DFT results

Formula	Symmetry	Case	Theory	Remark	Result	expt.
(10-11)-oriented LaZn2As2 surface	P-3m1	9.7 Å film	vdW-DF2	-	mean density of states in a window of roughly ±0.2 eV centred on EF 0.463 states/eV per atom	-
Co2Pt3Ni	P-3	neutral point defect Co_Ni, 36-atom cell	HSEsol	doubtful: the cells may be in different spin or electronic states, so their differences needn't come from the stated change	mean density of states in a window of roughly ±0.4 eV centred on EF 0.330 states/eV per atom; DOS spin polarization near EF -13.90 %; net μ_spin per cell 38.89 μ_B; largest atomic spin magnetic moment 2.304 μ_B	-
MgLu2TiO6	R-3	-	MACE-MPA-0 (machine-learned potential)	-	mean atomic volume 12 Å3/atom	-
KLiCu2Cl4	I222	(001) surface, 12.0 Å film	PBEsol	-	E_vac − E_CBM 2.9 eV	-
LiZn2GaO4	I-42m	point defect Ag_Zn, 1 in 8	PBE0	doubtful: the run may have ended in a false, metastable or unconverged electronic or spin state	computed largest spacing between adjacent energy levels near the Fermi level 2.038 eV; computed energy gap between occupied and unoccupied states 0.000 eV	-
CsRbCd2P2	P-3m1	neutral point defect Cd_P, 24-atom cell	PBEsol	-	net μ_spin per cell 0.963 μ_B; largest atomic spin magnetic moment 0.072 μ_B	-
Au	Fm-3m	Sc substituting for Au, 1 in 27	PBEsol	-	mean density of states in a window of roughly ±0.4 eV centred on EF 0.336 states/eV per atom	-
(101)-oriented Ti2Co2Pd surface	P4/mbm	7.9 Å film	HSE06	-	computed energy gap 0.0 eV	-
(100)-oriented Nb2PdSi2 surface	P4/mbm	12.8 Å film	HISS	doubtful: it includes the strain energy of another functional's geometry	surface energy σ 2.6 J/m^2	-
L12-ordered Fe3Pt	-	point defect Zn_Pt, 11.1% Zn	PBEsol	-	mean density of states in a window of roughly ±0.4 eV centred on EF 1.207 states/eV per atom; DOS spin polarization near EF -25.26 %; net μ_spin per cell 71.22 μ_B; largest atomic spin magnetic moment 2.612 μ_B	-
Bi3Te2Se2	C2/m	-	rVV10	doubtful: it includes the strain energy of another functional's geometry	E_form -0.2 eV atom⁻¹	-
Fe2Co2Al	R-3m	(0001) surface, 12.4 Å film	MACE-MPA-0 (machine-learned potential)	-	surface energy σ 2.6 J/m^2	-
AcCN2F	P21/m	Sb substituting for C, 1 in 6	SCAN+rVV10	doubtful: it includes the strain energy of another functional's geometry	substitution energy E_sub 5.0 eV	-
(11-20)-oriented MgCdZnSe3 surface	P3m1	6.2 Å film	TASK	-	E_vac − E_CBM 2.6 eV	-
(11-20)-oriented Cs2K2HgSb2 surface	R-3m	6.1 Å film	r2SCAN	-	IP 2.3 eV	-
W	Pm-3n	-	vdW-DF-cx	-	mean density of states in a window of roughly ±0.4 eV centred on EF 0.441 states/eV per atom	-
MnI4	P-1	neutral Mn interstitial, 30-atom cell	rVV10	-	computed energy gap between occupied and unoccupied states 0.000 eV	-
Hf2PdSi2	Immm	(100) surface, 7.6 Å film	HSE06	-	electron work function 3.9 eV	-
(110)-oriented Fr2KYBr6 surface	Fm-3m	16.5 Å film	r2SCAN	-	E_vac − E_CBM 1.9 eV	-
cadmium germanium phosphide chalcopyrite	-	point defect Sn_Ge, 1 in 8	MACE-MPA-0+D3(BJ) (machine-learned potential)	-	substitution energy E_sub 0.1 eV	-
(100)-oriented BaAu2SnSb surface	I-4m2	9.4 Å film	HSE06	-	mean density of states in a window of roughly ±0.2 eV centred on EF 0.381 states/eV per atom	-
Mg2ScCu	P4mm	point defect Zn_Mg (4-fold site), 12.5% Zn	PBEsol	-	mean density of states in a window of roughly ±0.4 eV centred on EF 0.653 states/eV per atom	-
hexagonal sodium phosphide	-	-	PBEsol	-	unit-cell parameter a 4.920 Å; c-axis length 8.763 Å; density 1.807 g cm⁻³; mean nearest-neighbor separation 2.865 Å; mean Na–neighbor distance (9 nearest neighbors) 3.118 Å	a = 4.98, c = 8.797 Å (Na3As type), density = 1.74 g/cm³ (hexagonal, calculated density)
Hf2TlC	P63/mmc	point defect B_C, 1 in 8	HSE06	-	mean density of states in a window of roughly ±0.4 eV centred on EF 0.228 states/eV per atom	-